compound; functional; V/N [Å3/atom]
CsCl-type rhodium aluminide; SCAN; 13.0